Within hybrid DFT (HSE06), H_i in a-In-Si-Zn-O (In:Si:Zn = 3:1:2) (site-averaged, E_F at the CBM, relative to ½H2) (remark: a learned potential made the glass; not checked against measurements) is found to have an energy of formation for charge state +1 of -0.68 eV and a formation energy E_f of the -1 charge state (-1 state restricted to the hydride) of 0.95 eV.

CCCHCHCC adsorbed on Ti5Si3(0001) exposing both Si and Ti atoms was studied in optB88-vdW//rev-vdW-DF2 (remark: the same calculation in rev-vdW-DF2 missed its lab check; the program warned about an electronic state), where its formation energy (reference species: CH4(g), H2(g)) equals 6.58 eV.

Ta(CH3)2(NH) adsorbed on N-terminated ε-TaN(10-11) was studied in rev-vdW-DF2 (remark: this method missed its lab check), where its formation energy w.r.t. Ta(s) + CH4(g) + NH3(g) + H2(g) equals -1.68 eV.

a Ge vacancy near the interface of SiO2 on Si0.75Ge0.25(110) strained to Si (2.8 Å into the Si0.75Ge0.25 from interface 1, at a site bonded to 4 Si, Fermi level at the VBM of Si0.75Ge0.25, against Ge) was studied in hybrid DFT (HSE06) (remark: one site in one model; not checked against measurements), where its formation energy for a defect charge of -1 equals 4.48 eV.

Within r2SCAN+rVV10//rev-vdW-DF2, CH3CCHC(CH3)O on the Al-terminated (100) surface of NiAl (remark: the same calculation in rev-vdW-DF2 missed its lab check) is found to have a reaction energy to form it from the gases CH4, H2O and H2 of 3.06 eV.

Within rev-vdW-DF2, SiH3SiHSiH3 adsorbed on Si-terminated TaSi2(10-12) precovered with 11.8 Si per nm² (1.53 nm² cell) (remark: this method missed its lab check on clean surfaces) is found to have a formation energy (reference species: SiH4(g), H2(g)) of -1.10 eV.

Within optB88-vdW//rev-vdW-DF2, CH3CHOH adsorbed on Rh(111) precovered with 9.9 F per nm² (1.01 nm² cell) (remark: the same calculation in rev-vdW-DF2 missed its lab check on clean surfaces; includes a transfer of charge that depends on the cell, and is probably overstated) is found to have a reaction energy to form it from the gases CH4, H2O and H2 of -0.10 eV.

a-Ga-Zn-O (Ga:Zn = 1:2) containing an Cl_i defect (at a site hosting a chloride anion at q = -1, Cl coordinated to two Zn (2.31 Å, 2.33 Å), E_F = E_C, ½Cl2 reference) was studied in HSE06 (relaxed in HSE06) (remark: a learned potential made the glass; not checked against measurements; one site in one model; includes a lasting rearrangement of the glass), where its energy of formation for charge state -1 equals -2.10 eV.

O_i in a-In-Ga-Zn-O (In:Ga:Zn = 2:3:1) (where, in charge state 0, a peroxide bond joins an O with 2.11 and 2.17 Å bonds to In and an O with 2.12 and 2.12 Å bonds to In, E_F at the conduction band bottom, referenced to half the energy of O2) was studied in DFT (r2SCAN) (remark: a learned potential made the glass; not checked against measurements, and a related check on crystals missed; one site in one model; includes a lasting rearrangement of the glass), where its energy of formation for charge state -2 equals -1.36 eV.

tin on the gallium site near the interface of a-Al2O3 on a-InGaZnO4 (2.5 Å into the amorphous InGaZnO4 from interface 2, at a site bonded to 4 O, Fermi level at the VBM of amorphous InGaZnO4, against grey Sn and α-Ga) was studied in hybrid DFT (HSE06) (remark: one site in one model; not converged with the cell's size; a hybrid's energy for a metal is a doubtful reference; not checked against measurements), where its formation energy for a defect charge of +1 equals -0.70 eV.

Within hybrid DFT (HSE06), O_i in a-In-Ga-Zn-O (In:Ga:Zn = 1:4:1) (site that relaxes to a peroxide ion in charge state 0, with one O bonded to Ga at 1.94 Å and In at 2.22 Å and the second O to two Ga at 1.93 and 2.27 Å, E_F = E_CBM, μ referenced to ½O2) (remark: a learned potential made the glass; not checked against measurements, and a related check on crystals missed; a single hole may be bound too weakly; one site in one model; a lower form of another sort isn't counted) is found to have an energy of formation for charge state -1 of -0.12 eV.

Within HISS, a Si vacancy near the Si4O5N2/Si(001) interface (at a depth of 2.1 Å in the Si from interface 1, site bound to 4 Si, Fermi energy at the Si valence band edge, Si as reference state) (remark: one site in one model; not checked against measurements) is found to have a formation energy for a defect charge of +2 of 3.55 eV, a formation energy for a defect charge of +1 of 3.50 eV, a formation energy for a defect charge of -1 of 5.11 eV and a formation energy for a defect charge of -2 of 6.95 eV.

cyclo[CCHCHCHCHCH] adsorbed on Ru/Si-terminated CsCl-type RuSi(110) precovered with 14.4 Si per nm² (in-plane cell area 0.97 nm²) was studied in RPBE//rev-vdW-DF2 (remark: the same calculation in rev-vdW-DF2 missed its lab check on clean surfaces; the surface itself rearranges), where its formation energy (reference species: CH4(g), H2(g)) equals 7.18 eV and its adsorption energy difference from the bare surface (positive if weaker) equals -0.97 eV.

Within DFT (r2SCAN), the Ga_Si substitutional defect near the Si3N4/Al0.25Ga0.75N interface, polar-face model (0.8 Å into the amorphous Si3N4 from interface 2, the N face, (000-1), of Al0.25Ga0.75N against Si3N4, at a site bonded to 4 N, Fermi level at the VBM of Al0.25Ga0.75N, against α-Ga and Si) (remark: one site in one model; not checked against measurements) is found to have a formation energy for a defect charge of -1 of 3.89 eV.

Within RPBE//rev-vdW-DF2, Al(N(CH3)2)Cl adsorbed on Al/Cu-terminated θ-CuAl2(101) (remark: the same calculation in rev-vdW-DF2 missed its lab check) is found to have a formation energy referenced to solid Al and gas-phase CH4, NH3, HCl and H2 of 0.39 eV.

ring fragment cyclo[C(CH2CH3)(SiCl2)CHCHCHCH] on Ni/Si-terminated NiSi(010), axes b < a < c was studied in rev-vdW-DF2 (remark: this method missed its lab check), where its formation energy (gas-phase reference states: CH4, SiH4, HCl, H2) equals 2.61 eV.

Within hybrid DFT (HSE06), the Ga_Si substitutional defect near the SiO2/Al0.25Ga0.75N interface, polar-face model (6.0 Å into the amorphous SiO2 from interface 1, the metal face, (0001), of Al0.25Ga0.75N against SiO2, at a site bonded to 4 O, Fermi level at the VBM of Al0.25Ga0.75N, against α-Ga and Si) (remark: one site in one model; a hybrid's energy for a metal is a doubtful reference; not checked against measurements) is found to have a formation energy for a defect charge of +1 of 5.44 eV and a formation energy for a defect charge of 0 of 5.72 eV.

near-interface H interstitial in the m-ZrO2(001)/a-SiO2 stack (depth 1.5 Å in amorphous SiO2 measured from interface 1, 1 O bonds in the +1 charge state, 1 Si bonds in the -1 charge state, E_F at VBM(m-ZrO2), chemical potential from isolated H2) was studied in HISS (remark: one site in one model; includes a wider rearrangement of the stack; not checked against measurements), where its formation energy for a defect charge of -1 equals 5.30 eV.

SiH3SiH2SiH2 adsorbed on Si-terminated tetragonal WSi2(112) precovered with 6.4 Br per nm² (1.24 nm² cell) was studied in rev-vdW-DF2 (remark: this method missed its lab check on clean surfaces; the surface itself rearranges; the layer rearranges into a lower form than its reference), where its formation energy (reference species: SiH4(g), H2(g)) equals 0.36 eV and its adsorption energy difference from the bare surface (positive if weaker) equals 1.43 eV.

a V_O defect in the vicinity of the interface between Al2O3 and the As-terminated (001) surface of In0.5Ga0.5As (1.3 Å into the amorphous Al2O3 from interface 2, the lower As-terminated (001) face of In0.5Ga0.5As against Al2O3, at a site bonded to 3 Al, Fermi level at the VBM of In0.5Ga0.5As, against O2 molecules) was studied in hybrid DFT (HSE06) (remark: one site in one model; includes a wider rearrangement of the stack; not converged with the cell's size; not checked against measurements), where its formation energy for a defect charge of 0 equals 5.36 eV.

adsorbed Al(CH3)2 on the Al-terminated (110) surface of Al3Ta at a preadsorbed Al coverage of 17.2 atoms nm⁻² (in-plane cell area 1.4 nm²) was studied in r2SCAN+rVV10//rev-vdW-DF2 (remark: the same calculation in rev-vdW-DF2 missed its lab check on clean surfaces), where its formation energy referenced to solid Al and gas-phase CH4 and H2 equals 0.67 eV and its adsorption energy difference from the bare surface (positive if weaker) equals -0.05 eV.

Within optB88-vdW//rev-vdW-DF2, ScCp2 adsorbed on Sc/Si-terminated ScSi(010) (axes c < a < b) (remark: the same calculation in rev-vdW-DF2 missed its lab check) is found to have a formation energy referenced to solid Sc and gas-phase CH4 and H2 of 7.49 eV.

atomic C adsorbed on Al/Cu-terminated η2-CuAl(001) (axes b < c < a) was studied in r2SCAN+rVV10//rev-vdW-DF2 (remark: the same calculation in rev-vdW-DF2 missed its lab check), where its formation energy (reference species: CH4(g), H2(g)) equals 2.75 eV.

Within optB88-vdW//rev-vdW-DF2, Mo(CH3C(O)CC(CH3)O)(acac) adsorbed on Mo(110) precovered with 11.4 O per nm² (1.75 nm² cell, acac: acetylacetonate) (remark: the same calculation in rev-vdW-DF2 missed its lab check on clean surfaces; the layer rearranges into a higher form than its reference, and a lower one may exist; an adsorbed state may be short-lived; the layer has a lower arrangement that the search missed) is found to have a formation energy w.r.t. Mo(s) + CH4(g) + H2O(g) + H2(g) of 9.02 eV and an adsorption energy difference from the bare surface (positive if weaker) of 3.68 eV.